We ran r2SCAN+SOC on Ta5Rh (P4/mmm) and found that its density of states within about 0.2 eV of the Fermi level is 0.789 states/eV per atom.

When SnSi3 (Cmcm) ((001) plane strained biaxially by -3%) is calculated with DFT-r2SCAN, the density of states within about 0.2 eV of the Fermi level is 0.067 states/eV per atom, the energy relative to the unstrained cell is 21.74 meV/atom and the mean in-plane stress, positive in tension is -5.129 GPa.

We ran TM on 4H-Cu and found that its density of states within about 0.2 eV of the Fermi level is 0.314 states/eV per atom and its mean Fermi velocity is 10.15 10⁵ m/s.

When LaPdGaZn (R3m) is calculated with DFT-PBEsol, the density of states within about 0.2 eV of the Fermi level is 0.819 states/eV per atom, the mean Fermi velocity is 4.053 10⁵ m/s, the shear modulus (Hill average) is 27.45 GPa, the Young's modulus (Hill average) is 74.29 GPa, the elastic constant C11 is 153.2 GPa and the elastic constant C12 is 81.06 GPa.

We ran DFT-PBEsol on Y4ZrAl5 (P4/mmm) and found that its density of states within about 0.2 eV of the Fermi level is 0.564 states/eV per atom, its elastic constant C11 is 77.54 GPa, its elastic constant C12 is 78.03 GPa, its elastic constant C13 is 59.24 GPa, its elastic constant C33 is 98.87 GPa and its elastic constant C44 is 66.88 GPa.

We ran HISS on Mg2YPt2 (I4/mmm) and found that its density of states within about 0.2 eV of the Fermi level is 0.357 states/eV per atom.

When CaCuGe (P63/mmc) is calculated with DFT-r2SCAN (remark: doubtful: it relaxed to a cell whose proportions differ from the given one's by over 8%), the density of states within about 0.2 eV of the Fermi level is 0.775 states/eV per atom, the Drude plasma energy (mean over directions) is 5.091 eV, the Drude plasma energy (in the basal plane) is 6.009 eV, the Drude plasma energy (along c) is 2.353 eV, the resistivity times mean free path, ρλ (mean over directions) is 10.99 10⁻¹⁶ Ω m² and the resistivity times mean free path, ρλ (in the basal plane) is 8.913 10⁻¹⁶ Ω m².

We ran WC on FeNi2S4 (C2/m) and found that its density of states within about 0.2 eV of the Fermi level is 0.691 states/eV per atom, its spin polarisation near the Fermi level is -19.73 % and its largest spin moment on one atom is 2.621 μB.

When Ga3NSb2 (I-4m2) is calculated with AM05, the density of states within about 0.2 eV of the Fermi level is 0.280 states/eV per atom.

We ran TASK on CuAgPb2N2O2 (Pm) and found that its density of states within about 0.2 eV of the Fermi level is 0.188 states/eV per atom.

We ran DFT-PBEsol on Er3InC (Pm-3m) (on the lattice of Er3InO) (remark: doubtful) and found that its density of states within about 0.2 eV of the Fermi level is 2.864 states/eV per atom.

We ran DFT (LDA) on Ba2Y2LiAg3 (I4mm) (uniaxial [001] strain of -0.5%) and found that its density of states within about 0.2 eV of the Fermi level is 0.828 states/eV per atom, its energy relative to the unstrained cell is 0.076 meV/atom and its uniaxial stress, positive in tension is -0.244 GPa.